Q: What does r²SCAN+rVV10 give for Rb6OCl3 (R-3c)?
A: The mean Bader basin volume (Rb) is 31.6 Å³, the mean Bader basin volume (O) is 19.3 Å³ and the mean Bader basin volume (Cl) is 40.3 Å³.

Task: estimate the DFT-r2SCAN result for hexagonal IrRh2Sc3Sn3 (P-62m).
Answer: field gradient Vzz (Ir) 24.9 ×10²¹ V/m², field gradient's asymmetry (Ir) 0.00, quadrupole coupling size (Ir) 492 MHz and highest NQR line (Ir) 246 MHz

Q: What does r²SCAN+rVV10 shifted to the HSE06 gap give for monoclinic Cs2Se2TeTl2 (C2/m)?
A: The direct absorption at 589 nm is 27 per μm.

Task: estimate the r²SCAN + spin-orbit coupling result for orthorhombic CrPtRh4 (Pmmm).
Answer: magnetic anisotropy constant 0.32 MJ/m³ and magnetic anisotropy energy 0.17 meV per magnetic atom

Task: estimate the HSE06 + spin-orbit coupling result for holes in rhombohedral O12TeTl6 (R-3) (remark: The holes are so heavy that they may hop rather than move in bands, which the calculation assumes).
Answer: Seebeck coefficient at 900 K (doping 1e+18 per cm³) -409 μV/K, Seebeck coefficient at 900 K (doping 1e+19 per cm³) 134 μV/K, Seebeck coefficient at 900 K (doping 1e+20 per cm³) 440 μV/K and Seebeck coefficient at 900 K (doping 1e+21 per cm³) 251 μV/K

Q: What does r²SCAN + spin-orbit coupling give for hexagonal MoSe16W7 (P-6m2) (remark: The undoped crystal's own electrons and holes change the coefficient by 10 μV/K or more up to 10¹⁸ per cm³ at 900 K, and the second set's often at heavier doping and lower temperature too. Those values hang on the gap, and on giving electrons and holes the same relaxation time. r2SCAN usually makes a gap too narrow. HSE06 gives these bands a gap of 1.40 eV)?
A: The undoped Seebeck coefficient (a, 600 K) is 10 μV/K, the undoped Seebeck coefficient (a, 900 K) is 1 μV/K and the undoped Seebeck coefficient (c, 900 K) is -252 μV/K.

Task: estimate the r²SCAN with HSE06 band edges result for the Ni_i defect in anatase O2Ti (under the most favorable growth conditions for the defect).
Answer: formation energy with Fermi level in mid gap -1.14 eV

Q: What does r²SCAN+rVV10 shifted to the HSE06 gap give for Rb2RhS2 (Immm)?
A: The refractive index at 589 nm is 1.58.

Q: What does r²SCAN+rVV10 give for ScAl3C3(0001) (P63/mmc) on top of ScAl3N4(010) (Cm) [wurtzite (11-20)]?
A: The interface dipole is -0.91 eV.

Q: What does DFT-r2SCAN give for Fe4Pt (I4/m)?
A: The width of hyperbolic range is 0.00 eV.

Task: estimate the r²SCAN+rVV10 result for AuSnBi2 (P4/nmm).
Answer: field gradient Vzz (Au) -12.9 ×10²¹ V/m², field gradient's asymmetry (Au) 0.04, quadrupole coupling size (Au) 170 MHz and highest NQR line (Au) 85.1 MHz

Q: What does r²SCAN+U give for rhombohedral Mn2O12S3 (R-3) (600 K)?
A: The median free path (heat carriers) is 13 nm and the median lifetime (heat carriers) is 3.7 ps.

Q: What does r²SCAN+rVV10 give for NaUI4 (C2/m)?
A: The layer electron affinity is 3.95 eV and the layer thickness between outermost nuclei is 3.68 Å.

Q: What does r²SCAN + spin-orbit coupling give for cubic AlFeGaNi (F-43m)?
A: The orbital moments (spins along c, Fe) is 0.034 μB and the orbital moments (spins along a, Fe) is 0.037 μB.

Task: estimate the r²SCAN with HSE06 band edges result for the Tm_La defect in orthorhombic ILaO9V2 (Pbcm) (assuming phase equilibrium with the bulk decomposition products).
Answer: formation energy with Fermi level in mid gap 0.66 eV

Task: estimate the DFT-r2SCAN result for rhombohedral O12OsSc6 (R-3).
Answer: quadrupole coupling size (Os) 350 MHz and highest NQR line (Os) 198 MHz